Computed values

Calculations on Au2AgZn (space group P4/mmm, tetragonal) (at 6 GPa) with HSE06 yield a volume of 16 A^3/atom. Calculations on CaPtPb2O6 (space group Cmmm) (at 7.5 GPa) with mBEEF yield a volume of 14 A^3/atom.